Computed values

crystal, space group, functional, result
LiInSn₂Cl₆, "R3, No. 146", r²SCAN+rVV10, ab-plane effective electron mass 1.1 m0; c-axis electron effective mass 0.94 m0
Na₃ThBr₇, "Cm, No. 8", r²SCAN+rVV10, electron effective mass along the b axis 43 m0
SrLa2Br8, C2/m, r²SCAN+rVV10, me* at 4° from the ab-plane normal 28 m0
Ca₃MgBr₆Cl₂, "C2/m, No. 12", r²SCAN+rVV10, electron effective mass along the b axis 0.43 m0; effective mass of electrons at an angle of 7° to the normal of the (100) plane 0.45 m0; electron mass 7° off the c-axis 0.86 m0
CsK₂MnH₆, "I4/mmm, No. 139", DFT (r2SCAN), ab-plane effective electron mass 1.1 m0; c-axis electron effective mass 0.85 m0
SrSn₂Te₃, "Immm, No. 71", r²SCAN+rVV10, electron effective mass along the b axis 0.051 m0; electron effective mass along the a axis 0.74 m0; c-axis electron effective mass 2.0 m0
C6H14N4S2, P-1, r²SCAN+rVV10, me* at 6° from [101] 4.8 m0; me* at 19° from [1−10] 11 m0; me* at 12° from [11−1] 17 m0
MgIn₂S₄, "I-42m, No. 121", r²SCAN+rVV10, ab-plane effective electron mass 0.23 m0; c-axis electron effective mass 0.26 m0
C₁₀H₁₈N₄O₂, "P2₁2₁2, No. 18", r²SCAN+rVV10, electron effective mass along the b axis 3.5 m0; electron effective mass along the a axis 8.1 m0; c-axis electron effective mass 44 m0
C₈H₁₀N₆O₅, "P2₁, No. 4", r²SCAN+rVV10, me* along [10−1] 13 m0; me* at 3° from [101] 27 m0
K₂PdBi₂, "Cmcm, No. 63", r²SCAN+rVV10, electron effective mass along the a axis 0.048 m0; c-axis electron effective mass 0.77 m0; electron effective mass along the b axis 3.5 m0
TlBr5, Cm, r²SCAN+rVV10, electron mass 5° off the c-axis 0.53 m0; electron effective mass along the b axis 4.6 m0; effective mass of electrons at an angle of 5° to the normal of the (100) plane 8.8 m0
Na₇H₅O, "Cmcm, No. 63", DFT (r2SCAN), c-axis electron effective mass 0.45 m0; electron effective mass along the a axis 0.90 m0; electron effective mass along the b axis 1.9 m0
CaZn2(PO4)2, P-1, DFT (r2SCAN), me* (33° from [100]) 0.49 m0; electron effective mass at 38° from the b axis 0.54 m0; me* at 13° from the ab-plane normal 0.59 m0
CdScInCl6, P312, r²SCAN+rVV10, ab-plane effective electron mass 2.2 m0
La₃NiGeS₇, "P1, No. 1", DFT (r2SCAN), electron effective mass at 2° from the b axis 5.9 m0; me* at 24° from [1−11] 38 m0
Li7MoO6, P1, r²SCAN+U, me* at 7° from [10−1] 2.8 m0; effective mass of electrons at an angle of 20° to the normal of the (100) plane 4.7 m0; electron effective mass at 17° from the b axis 14 m0
SrMoO₄, "Cmcm, No. 63", DFT (r2SCAN), c-axis electron effective mass 1.5 m0; electron effective mass along the b axis 1.6 m0; electron effective mass along the a axis 2.0 m0
Fe₄O₂(O₃)(AsO₄)₃(O₂)₂, "Cmm2, No. 35", r²SCAN+U, c-axis electron effective mass 31 m0
Li₅NpSe₅, "C2/m, No. 12", DFT (r2SCAN), me* at 23° from the ab-plane normal 0.77 m0; electron effective mass along the b axis 3.0 m0; me* at 2° from [10−1] 12 m0
HfVAt₆, "P-31m, No. 162", r²SCAN+rVV10, ab-plane effective electron mass 3.6 m0; c-axis electron effective mass 0.82 m0
La₃AlTe₆, "Cmc2₁, No. 36", r²SCAN+rVV10, electron effective mass along the a axis 0.30 m0; electron effective mass along the b axis 1.4 m0; c-axis electron effective mass 2.5 m0
LaInS₃, "P2₁/m, No. 11", r²SCAN+rVV10, me* at 18° from [101] 0.55 m0; electron effective mass along the b axis 1.1 m0; me* at 17° from [10−1] 6.6 m0
KTaBr3Cl3, R3m, r²SCAN+rVV10, ab-plane effective electron mass 1.6 m0; c-axis electron effective mass 1.6 m0